Computed values

When wurtzite-structure GaN containing 12.5 at.% magnesium and 12.5 at.% tin relative to total cations (stress-free, one quasi-random Ga36Mg6Sn6N48 cell) is calculated with DFT-r2SCAN (remark: the same calculation in r2SCAN+rVV10 missed its lab check), the high-frequency dielectric constant perpendicular to the c axis is 5.63 and the ε_∞ parallel to c is 5.86.